First-principles data

Formula, Space group, Case, Method, ⁷³Ge quadrupolar coupling constant [MHz], Spin density integrated over the atom's Voronoi cell [electrons]
rutile GeO2, P42/mnm, "Al on Ge's site next to Ga on Ge's site, charge 0, spin 1, about Cs symmetry, nucleus: Ge with 6 O at 1.83 to 1.95 Å, 1.95 Å from the atom with the most spin", r2SCAN on HSE06 geometries, 18.7, -0.009